Task: estimate the r2SCAN-L result for the (001) surface of V5Al2 in C2/m (19.9 Å film) (remark: doubtful: it includes the strain energy of another functional's geometry).
Answer: surface energy 2.54 J/m²

Q: What does GGA-PBEsol give for a (110)-oriented surface of Ti₈ZnSb₂ in C2/m (7.8-Å-thick slab)?
A: The surface energy is 1.83 J/m².

Q: What does MS-B86bl give for a (101)-oriented surface of Ti₅Sb₃ in I4/mcm (4.8-Å-thick slab) (remark: doubtful: it includes the strain energy of another functional's geometry)?
A: The surface energy is 1.01 J/m².

Q: What does optB88-vdW give for the (100) surface of BaSr8Ca4 in I4/m (22.1 Å film) (remark: doubtful: it includes the strain energy of another functional's geometry)?
A: The surface energy is 0.47 J/m².

Q: What does rMS-RPBEl give for a (001)-oriented surface of PdTeI in P4₂/mmc (8.4-Å-thick slab) (remark: doubtful: it includes the strain energy of another functional's geometry)?
A: The surface energy is 0.09 J/m².

Task: estimate the AM05 result for a (100)-oriented surface of Au₆CuIn₂ in P4₂/mnm (8.8-Å-thick slab) (remark: doubtful: it includes the strain energy of another functional's geometry).
Answer: surface energy 1.31 J/m²

Q: What does HSE give for a (110)-oriented surface of Ni₂MoGe₃ in Pmc2₁ (9.8-Å-thick slab) (remark: doubtful: it includes the strain energy of another functional's geometry)?
A: The surface energy is 1.97 J/m².

Q: What does r2SCAN+rVV10 give for a (001)-oriented surface of TiNiAl₂ in Cmcm (6.2-Å-thick slab)?
A: The surface energy is 2.53 J/m².

Task: estimate the MS1 result for a (112̄0)-oriented surface of LaAuSi in P6̄m2 (4.3-Å-thick slab) (remark: doubtful: it includes the strain energy of another functional's geometry).
Answer: surface energy 1.26 J/m²

Task: estimate the r2SCAN+rVV10 result for a (110)-oriented surface of TaMnFeSn in F4̄3m (6.4-Å-thick slab).
Answer: surface energy 1.71 J/m²

Q: What does OFR2 give for a (0001)-oriented surface of RhAl₃ in P6₃/mmc (7.7-Å-thick slab)?
A: The surface energy is 1.48 J/m².

Task: estimate the GGA-PBEsol result for a (110)-oriented surface of TaW₂Mo in P4mm (6.7-Å-thick slab).
Answer: surface energy 3.43 J/m²

Task: estimate the r2SCAN+rVV10 result for a (112̄0)-oriented surface of TiPdGe in P6̄m2 (8.5-Å-thick slab) (remark: doubtful: it includes the strain energy of another functional's geometry).
Answer: surface energy 2.01 J/m²

Task: estimate the GGA-PBEsol result for a (112̄0)-oriented surface of AlGeO₃ in P3̄1m (9.7-Å-thick slab).
Answer: surface energy 1.48 J/m²

Task: estimate the MACE-MPA-0 (machine-learned potential) result for a (010)-oriented surface of Sc₅ZrN₆ in C2/m (9.5-Å-thick slab).
Answer: surface energy 2.46 J/m²

Task: estimate the GGA-PBEsol result for a (110)-oriented surface of Zr₂Co₃Si₄ in Cmce (7.2-Å-thick slab).
Answer: surface energy 2.48 J/m²

Task: estimate the PET-MAD-S 1.6 (machine-learned potential) result for a (001)-oriented surface of Ti₆CN₂ in P4₂/mnm (13.7-Å-thick slab).
Answer: surface energy 2.86 J/m²

Q: What does MEAM (force field) give for a (112̄0)-oriented surface of Fe₂CoNi₃ in P3̄m1 (4.9-Å-thick slab)?
A: The surface energy is 2.11 J/m².

Q: What does HSE give for a (001)-oriented surface of FeCu₈ in I4/mmm (3.5-Å-thick slab) (remark: not the ground state; doubtful: it includes the strain energy of another functional's geometry)?
A: The surface energy is 1.40 J/m².

Task: estimate the GGA-PBEsol result for a (100)-oriented surface of ZrMnPt₂ in I4/mmm (6.0-Å-thick slab).
Answer: surface energy 2.18 J/m²

Q: What does r²SCAN give for a (010)-oriented surface of YSc₂CuAl₃Ge₂ in Amm2 (11.8-Å-thick slab)?
A: The surface energy is 1.22 J/m².

Q: What does optB88-vdW give for a (111)-oriented surface of cubic ceric oxide (6.2-Å-thick slab) (remark: doubtful: it includes the strain energy of another functional's geometry)?
A: The surface energy is 0.87 J/m².
As measured, CeO2 (Fm-3m) has a mean surface energy of 0.86 J/m² (surface enthalpy, hydrated surface, averaged over facets, calorimetry on nanoparticles).

Task: estimate the PET-OMat-S (machine-learned potential) result for the (11-20) surface of InBiTe2 in R-3m (6.7 Å film).
Answer: surface energy 0.34 J/m²

Q: What does LDA give for the (110) surface of CoNi3Cu2 in P4mm (5.2 Å film) (remark: doubtful: it includes the strain energy of another functional's geometry)?
A: The surface energy is 2.99 J/m².

Q: What does MACE-MPA-0 (machine-learned potential) give for a (001)-oriented surface of Pd₃CuZn in Cmcm (8.1-Å-thick slab)?
A: The surface energy is 1.36 J/m².

Task: estimate the PET-OMAD-S (machine-learned potential) result for a (001)-oriented surface of ZrIr₄Sn₆ in I4̄2m (4.8-Å-thick slab).
Answer: surface energy 1.28 J/m²

Q: What does LDA give for a (110)-oriented surface of Bi₂SeO₆ in Ccce (5.3-Å-thick slab) (remark: doubtful: it includes the strain energy of another functional's geometry)?
A: The surface energy is 0.42 J/m².

Task: estimate the TM result for the (100) surface of Li2BaAs2 in I4/mmm (13.5 Å film) (remark: doubtful: it includes the strain energy of another functional's geometry).
Answer: surface energy 0.94 J/m²

Q: What does r²SCAN give for a (110)-oriented surface of MgLa₂Y in P4mm (10.4-Å-thick slab)?
A: The surface energy is 0.83 J/m².

Q: What does PBEsol+D3(BJ) give for a (100)-oriented surface of Na₂LiPSe₄ in I4̄ (3.6-Å-thick slab) (remark: doubtful: it includes the strain energy of another functional's geometry)?
A: The surface energy is 0.45 J/m².

Task: estimate the r2SCAN+rVV10 result for a (101̄0)-oriented surface of Zr₃CoNi₂Al₃ in P6̄2m (17.6-Å-thick slab).
Answer: surface energy 2.46 J/m²

Task: estimate the SCAN+rVV10 result for the (100) surface of K2PdS2 in Immm (9.0 Å film) (remark: doubtful: it includes the strain energy of another functional's geometry).
Answer: surface energy 1.07 J/m²